DFT results

According to DFT-HSE06, a phosphorus-on-aluminum substitution in 2H-AlN (in its lowest form at each charge) (remark: not checked against measurements) has a minimum principal component of the elastic dipole tensor for q = 0 (positive = expansive) of -0.9 eV, a median of the three elastic dipole tensor eigenvalues for the defect with charge 0 (positive when the crystal tends to expand) of -0.9 eV and an elastic dipole tensor, max. principal value (q = 0, > 0 for expansion) of 13.9 eV. According to DFT-HSE06, a vacant carbon site paired with a hydrogen interstitial in 4H-SiC (in its lowest form at each charge) (remark: not checked against measurements) has a minimum eigenvalue of the elastic dipole tensor P(q = +1), electron chemical potential at the VBM (positive for a defect that expands the host) of -7.3 eV, a middle principal elastic dipole moment at charge +1, Fermi level at VBM (sign convention: positive expands the crystal) of -0.4 eV and a maximum eigenvalue of the elastic dipole tensor P_ij for q = +1 and E_F = E_VBM (positive = expansive) of 12.5 eV. At the DFT-HSE06 level, a chlorine interstitial in rutile GeO2 (in the lowest form on its migration path) (remark: a rival form or path lies close; not checked against measurements) shows a minimum eigenvalue of the elastic dipole tensor P(q = +1), electron chemical potential at the VBM (positive for a defect that expands the host) of 3.1 eV, a middle principal elastic dipole moment at charge +1, Fermi level at VBM (sign convention: positive expands the crystal) of 30.6 eV and a maximum eigenvalue of the elastic dipole tensor P_ij for q = +1 and E_F = E_VBM (positive = expansive) of 67.0 eV. According to RPBE, beryllium on a lattice site in hcp Ru in P63/mmc, hexagonal (remark: the same calculation in PBEsol missed its lab check) has a lowest principal elastic dipole moment (positive sign: defect expands the lattice) of -6.0 eV, an intermediate eigenvalue of the elastic dipole tensor (positive for lattice expansion) of -6.0 eV and a largest principal value of the elastic dipole tensor (positive for lattice expansion) of -5.1 eV. At the DFT-HSE06 level, N on Si's site next to interstitial N in diamond cubic Si in Fd-3m (in its lowest form at each charge) shows a minimum principal component of the elastic dipole tensor for q = 0 (positive = expansive) of -22.4 eV, a median of the three elastic dipole tensor eigenvalues for the defect with charge 0 (positive when the crystal tends to expand) of -9.6 eV and an elastic dipole tensor, max. principal value (q = 0, > 0 for expansion) of -5.3 eV. At the DFT-r2SCAN level, Sn on C's site next to a vacancy of C in C in Fd-3m (in the lowest form on its migration path) (remark: depends on the cell's size; this method missed its lab check) shows a minimum eigenvalue of the elastic dipole tensor P(q = -2), electron chemical potential at the VBM (positive for a defect that expands the host) of 1.5 eV, a middle principal elastic dipole moment at charge -2, Fermi level at VBM (sign convention: positive expands the crystal) of 48.0 eV and a maximum eigenvalue of the elastic dipole tensor P_ij for q = -2 and E_F = E_VBM (positive = expansive) of 48.0 eV. According to DFT-HSE06, a sodium interstitial in wurtzite GaN in P63mc, hexagonal (in the lowest form on its migration path) (remark: not checked against measurements) has a minimum eigenvalue of the elastic dipole tensor P(q = +1), electron chemical potential at the VBM (positive for a defect that expands the host) of 8.4 eV, a middle principal elastic dipole moment at charge +1, Fermi level at VBM (sign convention: positive expands the crystal) of 15.3 eV and a maximum eigenvalue of the elastic dipole tensor P_ij for q = +1 and E_F = E_VBM (positive = expansive) of 15.3 eV. At the DD-r²SCAN level, a hafnium-on-indium substitution paired with a zinc antisite on the gallium site in ZnGaInO4 in P2/m, monoclinic (with its cations ordered, in its lowest form at each charge) (remark: not checked against measurements) shows a minimum principal component of the elastic dipole tensor for q = 0 (positive = expansive) of 1.2 eV, a median of the three elastic dipole tensor eigenvalues for the defect with charge 0 (positive when the crystal tends to expand) of 2.4 eV and an elastic dipole tensor, max. principal value (q = 0, > 0 for expansion) of 3.1 eV. At the DFT-r2SCAN level, Na on Mg's site next to a vacancy of Mg in MgO in Fm-3m (in its lowest form at each charge) (remark: the supercell may bias an open shell's anisotropy; not checked against measurements) shows a minimum eigenvalue of the elastic dipole tensor P(q = +1), electron chemical potential at the VBM (positive for a defect that expands the host) of 3.8 eV, a middle principal elastic dipole moment at charge +1, Fermi level at VBM (sign convention: positive expands the crystal) of 6.0 eV and a maximum eigenvalue of the elastic dipole tensor P_ij for q = +1 and E_F = E_VBM (positive = expansive) of 9.2 eV. At the DFT-r2SCAN level, a zinc-vacancy complex in Al in Fm-3m, cubic (in the lowest form on its migration path) (remark: a rival form or path lies close; the same calculation in PBEsol missed its lab check) shows a lowest principal elastic dipole moment (positive sign: defect expands the lattice) of -3.6 eV, an intermediate eigenvalue of the elastic dipole tensor (positive for lattice expansion) of -3.1 eV and a largest principal value of the elastic dipole tensor (positive for lattice expansion) of -3.1 eV. At the DD-r²SCAN level, Hf on Y's site in cubic Y2O3 in Ia-3 (in its lowest form at each charge) (remark: the supercell may bias an open shell's anisotropy; not checked against measurements) shows a minimum principal component of the elastic dipole tensor for q = 0 (positive = expansive) of -7.3 eV, a median of the three elastic dipole tensor eigenvalues for the defect with charge 0 (positive when the crystal tends to expand) of -4.9 eV and an elastic dipole tensor, max. principal value (q = 0, > 0 for expansion) of -2.8 eV. At the DD-r²SCAN level, a vacancy of Hf next to a vacancy of O in monoclinic HfO2 in P21/c (in its lowest form at each charge) (remark: not checked against measurements) shows a minimum eigenvalue of the elastic dipole tensor P(q = -2), electron chemical potential at the VBM (positive for a defect that expands the host) of 1.6 eV, a middle principal elastic dipole moment at charge -2, Fermi level at VBM (sign convention: positive expands the crystal) of 3.8 eV and a maximum eigenvalue of the elastic dipole tensor P_ij for q = -2 and E_F = E_VBM (positive = expansive) of 11.8 eV.